hexagonal MoCoP (space group P-62m) by DFT-r2SCAN => Co–P nearest-neighbor distance 2.18 Å, Mo–P nearest-neighbor distance 2.36 Å
monoclinic TlAcI4 (space group C2/m) by r2SCAN+rVV10 => ΔE_hull 94 meV/atom, cohesive energy (E_coh) 3.38 eV per atom, ρ 5.42 g/cm^3, ΔHf (incl. SOC) -1.336 eV per atom